Simulation summary

[rSCAN] CoBaNaH6 in F-43m, #216, +1.12% shear strain between [110] and [001]: calculated VBM–CBM gap = 2.43 eV
[r²SCAN] Ti3Zr2Ge4 in P21/c, #14, at 4 GPa: longest center-to-vertex distance in the Ti coordination polyhedron = 3.234 angstrom, relative volume change = -2.639 %
[PET-OMat-S (machine-learned potential)] Ni2PtGe4 in R-3m, #166: c44 = 58.87 GPa, Voigt-Reuss-Hill Poisson ratio ν_VRH = 0.325, longitudinal wave speed c_L in a polycrystal = 4.565 km s⁻¹, aggregate shear-wave velocity V_S = 2.325 km s⁻¹, elastic-constant Debye temperature T_D = 309.8 K
[HSEsol] VTaO4 in Pmc21, #26: largest local spin magnetic moment μ_spin = 1.624 μB
[PBEsol] Cs2PtBi2 in Cmcm: average volume per atom = 39.6 Å^3/atom
[PBE+U] NbCoSr3O7 in Aea2, #41: formation energy from the elements = -2.85 eV/atom
[PBEsol] ordered MgZnHf0.5Ti0.5Ir in P-4m2, #115: bulk modulus B_0 = 146 GPa
[rev-vdW-DF2] VTe2 in R3m, #160, at 0.5 GPa: density of states within about 0.2 eV of the Fermi energy = 0.505 states/eV per atom, Fermi-surface average of v_F = 2.464 10⁵ m/s, electron spin polarization in an energy window around E_F = -47.57 %, largest local spin magnetic moment μ_spin = 0.826 μB
[r²SCAN] SnNiCu4 in C2, #5: density of states within about 0.2 eV of the Fermi energy = 0.376 states/eV per atom
[HSEsol+SOC] Ba3C in Cmme, #67, on the lattice of Ba3O: density of states within about 0.2 eV of the Fermi energy = 0.908 states/eV per atom
[MS1] TaSe2 in R-3m, #166: density of states within about 0.2 eV of the Fermi energy = 0.532 states/eV per atom, Fermi-surface average of v_F = 5.059 10⁵ m/s
[HSE06] NaScRuH6 in F-43m, on the lattice of NaLaRuH6: calculated smallest direct gap = 3.430 eV